Computed values

| compound | system | method | remark | segregation energy relative to a substitutional site in bulk CuAl2 (negative = favorable segregation) [eV] |
|---|---|---|---|---|
| CuAl2 (θ phase) (211) twin boundary with Cl on Cu sites | X_Cu substitutional at the GB, distance to GB plane 4.0 Å, one X atom per 0.74 nm² | r2SCAN | not checked against measurements; the solute relaxes over 1 Å off that site | 0.42 |